Calculated properties

r2SCAN+U run on Ti₈Fe₂O₁₉ (Amm2, #38) finished: volume = 11.0 A^3/atom
DFT-r2SCAN run on TiV2Si (F-43m) finished: magnetic moment = 0.00 μ_B/atom
DFT-r2SCAN run on PdTi₂BaAs₄ (Pbcm, #57) finished: enthalpy of formation = -0.91 eV/atom
DFT-r2SCAN run on AlInSrO₄ (Pnma, #62) finished: enthalpy of formation = -2.70 eV/atom
DFT-r2SCAN run on VTaCa₂O₆ (P2₁/c, #14) finished: compression modulus = 181 GPa
G0W0@HSE06 run on B₃NO₆ (C2, #5), start: HSE06 finished: smallest direct quasiparticle gap from G0W0 on top of HSE06 = 6.70 eV, smallest vertical gap relative to the band gap Eg, both from HSE06-based G₀W₀ = 0.00 eV
r2SCAN+U+rVV10 run on GaIn₄Fe₆MnO₁₈ (Pnnm, #58) finished: enthalpy of formation = -1.81 eV/atom
r2SCAN+rVV10 run on Rh₂Mn₂S₅ (C2/c, #15) finished: largest local moment = 4.01 Bohr magnetons, magnetization = 0.00 T
DFT-r2SCAN run on AuRu₃Sc (Pbcm, #57) finished: theoretical density = 11.55 g/cc, energy above the convex hull of competing phases = 95 meV atom⁻¹, cohesive energy Ec = 5.56 eV/atom, density of states at the Fermi level = 0.77 per eV per atom
DFT-r2SCAN run on VO₂ (vanadium(IV) oxide) (I4̄m2, #119) finished: magnetic moment = 0.00 μ_B/atom
r2SCAN+U run on MnYLaBaO₆ (Cmcm, #63) finished: enthalpy of formation = -3.12 eV/atom
DFT-r2SCAN run on KMnTe2 (I-4m2) finished: enthalpy of formation = -0.74 eV/atom
DFT-r2SCAN run on W₅SrSi₃ (Pmma, #51) finished: volume = 17.9 A^3/atom
DFT-r2SCAN run on Sr₂BaO₃ (P3̄m1, #164) finished: volume = 18.5 A^3/atom
r2SCAN+rVV10 run on RuAuF₇ (P2₁/c, #14) finished: calculated direct band gap = 0.96 eV
r2SCAN+rVV10 run on Rh2Pd3Bi4 (Pmmn) finished: theoretical density = 12.21 g/cc, energy above the convex hull of competing phases = 55 meV atom⁻¹, cohesive energy Ec = 4.10 eV/atom, density of states at the Fermi level = 0.50 per eV per atom